DFT results

According to r2SCAN, Ga2O3 (C2/m) (β-gallia-type structure, axes b < c < a, β = 104°, in uniaxial strain normal to (100), lateral lattice held) has a distance between the Ga-O neighbours that the load stretches most (at 0% tensile strain) of 2.016 Å, a distance between the Ga-O neighbours that the load stretches most (at 1.2% tensile strain) of 2.033 Å, a distance between the Ga-O neighbours that the load stretches most (at 3% tensile strain) of 2.063 Å, a distance between the Ga-O neighbours that the load stretches most (at 6% tensile strain) of 2.134 Å and a distance between the Ga-O neighbours that the load stretches most (at 7.5% tensile strain) of 2.198 Å.